Calculated properties

crystal & space group & case & functional & remark & result \\
\hline
orthorhombic AuAsS & Pca2$_{1}$ & CB electrons & HSE06 + SOC & - & thermoelectric power (TEP) at 900 K with doping of 1e+18 per cubic centimetre -347 uV/K; thermoelectric power (TEP) at 900 K with doping of 1e+19 per cubic centimetre -411 uV/K; thermoelectric power (TEP) at 900 K with doping of 1e+20 per cubic centimetre -233 uV/K; thermoelectric power (TEP) at 900 K with doping of 1e+21 per cubic centimetre -98 uV/K \\
cubic Rb$_{2}$KHoF$_{6}$ & Fm-3m & hole transport & HSE06 & The holes are so heavy that they may hop rather than move in bands, which the calculation assumes & thermoelectric power (TEP) at 900 K with doping of 1e+18 per cubic centimetre 952 uV/K; thermoelectric power (TEP) at 900 K with doping of 1e+19 per cubic centimetre 753 uV/K; thermoelectric power (TEP) at 900 K with doping of 1e+20 per cubic centimetre 555 uV/K; thermoelectric power (TEP) at 900 K with doping of 1e+21 per cubic centimetre 356 uV/K \\
tetragonal HfGeO$_{4}$ & I4$_{1}$/amd & CB electrons & HSE06 + SOC & - & thermoelectric power (TEP) at 900 K with doping of 1e+18 per cubic centimetre -543 uV/K; thermoelectric power (TEP) at 900 K with doping of 1e+19 per cubic centimetre -346 uV/K; thermoelectric power (TEP) at 900 K with doping of 1e+20 per cubic centimetre -164 uV/K \\
Li6AsS5I & Cc & holes & r2SCAN + SOC & - & thermoelectric power (TEP) at 900 K with doping of 1e+18 per cubic centimetre 742 uV/K; thermoelectric power (TEP) at 900 K with doping of 1e+19 per cubic centimetre 544 uV/K; thermoelectric power (TEP) at 900 K with doping of 1e+20 per cubic centimetre 347 uV/K; thermoelectric power (TEP) at 900 K with doping of 1e+21 per cubic centimetre 159 uV/K \\
monoclinic Sr(SCN)$_{2}$ & C2/c & hole transport & r2SCAN + SOC & - & thermoelectric power (TEP) at 900 K with doping of 1e+18 per cubic centimetre 792 uV/K; thermoelectric power (TEP) at 900 K with doping of 1e+19 per cubic centimetre 594 uV/K; thermoelectric power (TEP) at 900 K with doping of 1e+20 per cubic centimetre 396 uV/K; thermoelectric power (TEP) at 900 K with doping of 1e+21 per cubic centimetre 202 uV/K \\
tetragonal BaS$_{3}$ & P-42$_{1}$m & CB electrons & HSE06 + SOC & - & thermoelectric power (TEP) at 900 K with doping of 1e+18 per cubic centimetre -661 uV/K; thermoelectric power (TEP) at 900 K with doping of 1e+19 per cubic centimetre -463 uV/K; thermoelectric power (TEP) at 900 K with doping of 1e+20 per cubic centimetre -271 uV/K; thermoelectric power (TEP) at 900 K with doping of 1e+21 per cubic centimetre -117 uV/K \\
monoclinic Ta$_{2}$O$_{5}$ & C2 & hole transport & HSE06 + SOC & - & thermoelectric power (TEP) at 900 K with doping of 1e+18 per cubic centimetre 778 uV/K; thermoelectric power (TEP) at 900 K with doping of 1e+19 per cubic centimetre 580 uV/K; thermoelectric power (TEP) at 900 K with doping of 1e+20 per cubic centimetre 384 uV/K; thermoelectric power (TEP) at 900 K with doping of 1e+21 per cubic centimetre 204 uV/K \\
cuprite (Cu$_{2}$O) & - & CB electrons & r2SCAN + SOC & The undoped crystal's own electrons and holes change the coefficient by 10 μV/K or more up to 10¹⁹ per cm³ at 900 K, and the second set's often at heavier doping and lower temperature too. Those values hang on the gap, and on giving electrons and holes the same relaxation time. r2SCAN usually makes a gap too narrow. HSE06 gives these bands a gap of 1.92 eV & thermoelectric power (TEP) at 900 K with doping of 1e+18 per cubic centimetre -258 uV/K; thermoelectric power (TEP) at 900 K with doping of 1e+19 per cubic centimetre -401 uV/K; thermoelectric power (TEP) at 900 K with doping of 1e+20 per cubic centimetre -237 uV/K; thermoelectric power (TEP) at 900 K with doping of 1e+21 per cubic centimetre -83 uV/K \\